Crystal, Symmetry, Case, Theory, Remark, Result
Ti2NbRu3, -, "slab cut parallel to the (110) plane, thickness ≈ 9 Å, indexed as {110} in the underlying cubic cell, Ir substituted for the outermost Ru", HSE06 hybrid DFT, -, N(E) within ~0.2 eV of E_F 0.378 states/eV per atom
WRhNi6, I4/mmm, "(100) surface plane, thickness t = 9.1 Å", HSE06 hybrid DFT, -, N(E) within ~0.2 eV of E_F 0.326 states/eV per atom; spin polarization near the Fermi level 8.10 %; maximum site-projected spin moment 1.065 μB
Y6Al2N, Fm-3m, -, DFT-LDA, -, N(E) within ~0.2 eV of E_F 0.723 states/eV per atom
LaCo2Zn5, Immm, "(010) surface plane, thickness t = 7.2 Å", HSE06 hybrid DFT, doubtful, N(E) within ~0.2 eV of E_F 0.369 states/eV per atom
AgAl3, Pmmn, -, DFT (PBEsol), -, N(E) within ~0.2 eV of E_F 0.300 states/eV per atom
BaNi2Si, P63/mmc, -, r2SCAN+rVV10, -, N(E) within ~0.2 eV of E_F 0.698 states/eV per atom
Ir3Pt, I4/mmm, -, r2SCAN meta-GGA, -, N(E) within ~0.2 eV of E_F 1.020 states/eV per atom; ⟨v_F⟩ 5.009 10⁵ m/s
PtPdZn4, -, "(100) film, about 8 Å thick (on the ordered crystal's own axes), with Cd for the outermost Zn", HSE06 hybrid DFT, -, N(E) within ~0.2 eV of E_F 0.273 states/eV per atom
Sc4S, R-3m, "(10-11) surface plane, thickness t = 11.7 Å", DFT (PBEsol), -, N(E) within ~0.2 eV of E_F 1.300 states/eV per atom
ordered LaAs0.5Sb0.5, P4/mmm, "(110) surface plane, thickness t = 12.6 Å", r2SCAN+D3(BJ)-ATM, -, N(E) within ~0.2 eV of E_F 0.049 states/eV per atom
TiCo2NiSi2, P21/m, "(010) surface plane, thickness t = 5.4 Å", HSE06 hybrid DFT, -, N(E) within ~0.2 eV of E_F 0.379 states/eV per atom
Hf2Si, -, "slab cut parallel to the (10-10) plane, ca. 12 Å thick", HSE12s, -, N(E) within ~0.2 eV of E_F 0.519 states/eV per atom